| compound | space group | functional | result |
|---|---|---|---|
| Ag1 F6 Pb1 Sc1 | P-31c | r2SCAN | shortest Sc–F distance 2.02 Å; shortest Ag–F distance 2.45 Å; shortest Pb–F distance 2.47 Å |
| Sc4SnCBi | Cmcm | r2SCAN | average net Bader charge per Sc atom 1.53 e; average net Bader charge per Sn atom -2.03 e; average net Bader charge per C atom -2.32 e; average net Bader charge per Bi atom -1.77 e |
| As1 Ba1 Pd2 Sn1 | P4/nmm | r2SCAN | ΔEf -0.80 eV/atom |
| B2 Co1 W2 | Immm | r2SCAN | average net Bader charge per W atom 0.91 e; average net Bader charge per Co atom -0.26 e; average net Bader charge per B atom -0.78 e |
| Cd1 O11 P3 Ra2 | Imm2 | r2SCAN | shortest P–O distance 1.50 Å; shortest Cd–O distance 2.26 Å; shortest Ra–O distance 2.87 Å |
| Ga2 In2 Mg5 | Cmce | r2SCAN | imaginary part of the interband dielectric function at 0.5 eV 162; imaginary part of the interband dielectric function at 0.75 eV 98; imaginary part of the interband dielectric function at 1 eV 56; imaginary part of the interband dielectric function at 1.25 eV 45; imaginary part of the interband dielectric function at 1.5 eV 37; imaginary part of the interband dielectric function at 2 eV 21 |
| Bi1 Pu1 | Fm-3m | r2SCAN+rVV10 | reflectance at 450 nm 34 %; reflectance at 550 nm 34 %; reflectance at 633 nm 41 %; reflectance at 650 nm 42 % |
| Ce1 Cs1 K1 S3 | C2/c | r2SCAN+rVV10 | shortest Ce–S distance 2.53 Å; shortest K–S distance 3.04 Å; shortest Cs–S distance 3.70 Å |